a regular As-As bond with added 2 F near the interface of Al2O3 on As-terminated In0.5Ga0.5As(001), 1.2 Å into the In0.5Ga0.5As from interface 2, the lower As-terminated (001) face of In0.5Ga0.5As against Al2O3 | HSE06 (remark: one site in one model; a lower state of another sort isn't counted; the passivant doesn't stay bonded at the defect; includes a wider rearrangement of the stack; not checked against measurements) | binding energy (positive if bound) relative to 2 separate atoms of interstitial F 8.6 Å into the In0.5Ga0.5As (Fermi level at mid-gap of In0.5Ga0.5As): 3.22 eV | binding energy (positive if bound) relative to 2 separate atoms of interstitial F 8.6 Å into the In0.5Ga0.5As (Fermi level at the CBM of In0.5Ga0.5As): 3.10 eV